First-principles data

Task: estimate the BEEF-vdW result for Ag3Ga2BiSe6 (C2/m, monoclinic).
Answer: DOS within ~0.4 eV of E_F 0.173 states/eV per atom